Computed values

An O atom (bonded to 3 Ga; 3.80 Å from the defect) at interstitial H (charge -1; as a hydroxyl; nearest metals Ga at 2.5 Å, Ga at 2.5 Å, Ga at 2.7 Å, Ga at 3.0 Å and Ga at 3.1 Å) in amorphous In-Ga oxide (In:Ga = 1:5) was studied in LAK on r2SCAN geometries (remark: such values missed their lab check; a learned potential made the glass; metals trap two of the electrons, and in HSE06 such forms are almost never as stable as charge +1; includes a lasting rearrangement of the glass), where its C_Q(¹⁷O) equals 3.82 MHz.

An O atom (bonded to 4 In; 3.39 Å from the defect) at an O vacancy (charge +2; the missing O was bonded to 2 In and 1 Ga; nearest metals In at 2.1 Å, Ga at 2.5 Å, In at 2.6 Å, In at 3.2 Å and In at 3.3 Å) in amorphous In-Ga oxide (In:Ga = 1:1) was studied in HSE06 on r2SCAN geometries (remark: such values missed their lab check; a learned potential made the glass; includes a lasting rearrangement of the glass), where its C_Q(¹⁷O) equals 2.33 MHz.

An O atom (bonded to 2 In and 2 Zn at 1.99 to 2.16 Å) in amorphous ternary oxide containing indium and zinc in a mole ratio of 1 to 1 (quenched, defect-free, sample ID 4) was studied in r2SCAN with semicore states (remark: such values missed their lab check; a learned potential made the glass), where its C_Q(¹⁷O) equals 3.47 MHz.

Within HSE06 on r2SCAN geometries, an O atom (bonded to 1 In and 2 Ga at 1.84 to 2.09 Å) in low-density a-InGaZnO$_4$ model with ρ = 5.24 g·cm⁻³ (quenched, defect-free, sample ID 4) (remark: such values missed their lab check; a learned potential made the glass) is found to have a C_Q(¹⁷O) of 5.46 MHz.

Within r2SCAN, an O atom (bonded to 2 Ga and 1 Zn; 3.72 Å from the defect) at an O vacancy holding two H (charge +2; as one H on metal and a hydroxyl; the missing O was bonded to 2 In, 1 Ga and 1 Zn; nearest metals Zn at 2.0 Å, Ga at 2.1 Å, In at 2.5 Å, In at 2.9 Å and Ga at 3.2 Å) in amorphous In-Ga-Zn-O (In:Ga:Zn = 1:2:1) (remark: such values missed their lab check; a learned potential made the glass) is found to have a C_Q(¹⁷O) of 5.49 MHz and a η$_Q$ of 0.52.

An O atom (bonded to 2 In, 1 Ga and 1 Zn; to 3 In and 1 Zn without the defect; 2.10 Å from the defect) at an O vacancy (charge +2; the missing O was bonded to 1 Ga and 2 Zn; nearest metals Zn at 2.0 Å, Ga at 2.1 Å, Zn at 2.3 Å, In at 3.5 Å and Ga at 3.6 Å) in amorphous In-Ga-Zn oxide (In:Ga:Zn = 4:2:3) was studied in HSE06 on r2SCAN geometries (remark: such values missed their lab check; a learned potential made the glass), where its C_Q(¹⁷O) equals 3.25 MHz.

Within LAK on r2SCAN geometries, an O atom (bonded to 1 In, 1 Ga and 1 Zn; 3.57 Å from the defect) at interstitial H (charge -1; as H on metal; nearest metals In at 1.7 Å, In at 2.1 Å, Zn at 2.5 Å, In at 3.2 Å and In at 3.4 Å) in amorphous In-Ga-Zn oxide (In:Ga:Zn = 2:1:1) (remark: such values missed their lab check; a learned potential made the glass; usually not the lowest form at this charge; includes a lasting rearrangement of the glass) is found to have a C_Q(¹⁷O) of 4.40 MHz.

An O atom (bonded to 3 Ga; 2.82 Å from the defect) at interstitial H (charge -1; as H on metal; nearest metals Ga at 1.6 Å, Ga at 2.3 Å, Zn at 2.6 Å, Zn at 3.1 Å and Zn at 3.3 Å) in amorphous In-Ga-Zn-O (In:Ga:Zn = 1:3:6) was studied in r2SCAN (remark: such values missed their lab check; a learned potential made the glass; usually not the lowest form at this charge), where its C_Q(¹⁷O) equals 5.48 MHz and its η$_Q$ equals 0.49.

Within HSE06 on r2SCAN geometries, an O atom (bonded to 1 In and 3 Zn; 2.99 Å from the defect) at an O vacancy (charge 0; the missing O was bonded to 2 In and 2 Zn; nearest metals Zn at 2.1 Å, In at 2.3 Å, Zn at 2.3 Å, In at 2.5 Å and Zn at 2.9 Å) in amorphous In-Ga-Zn-O (In:Ga:Zn = 5:1:6) (remark: such values missed their lab check; a learned potential made the glass; it may ionize in a larger cell; the sign means little, as η is near 1) is found to have a C_Q(¹⁷O) of -2.39 MHz.

Within LAK on r2SCAN geometries, an O atom (bonded to 2 Ga and 1 Zn; 3.45 Å from the defect) at an O vacancy (charge +2; the missing O was bonded to 2 Ga and 1 Zn; nearest metals Ga at 2.0 Å, Zn at 2.4 Å, Ga at 2.9 Å, Ga at 3.0 Å and Ga at 3.1 Å) in amorphous Ga-Zn oxide (Ga:Zn = 5:1) (remark: such values missed their lab check; a learned potential made the glass; includes a lasting rearrangement of the glass) is found to have a C_Q(¹⁷O) of 4.76 MHz.

Within LAK on r2SCAN geometries, an O atom (bonded to 3 Ga; 3.57 Å from the defect) at interstitial H (charge -1; as a hydroxyl; nearest metals Ga at 2.0 Å, Ga at 2.5 Å, Ga at 2.5 Å, Ga at 3.1 Å and Ga at 3.7 Å) in amorphous Ga$_2$O$_3$ (a-Ga$_2$O$_3$) (remark: such values missed their lab check; a learned potential made the glass; metals trap two of the electrons, and in HSE06 such forms are almost never as stable as charge +1) is found to have a C_Q(¹⁷O) of 4.15 MHz.

Within r2SCAN, an O atom (bonded to 2 In and 1 Ga; 4.00 Å from the defect) at interstitial H (charge +1; as a hydroxyl; nearest metals In at 2.6 Å, In at 2.6 Å, Ga at 2.8 Å, In at 2.8 Å and In at 3.2 Å) in amorphous ternary oxide containing indium and gallium in a mole ratio of 3 to 1 (remark: such values missed their lab check; a learned potential made the glass; includes a lasting rearrangement of the glass) is found to have a C_Q(¹⁷O) of 4.05 MHz and a η$_Q$ of 0.27.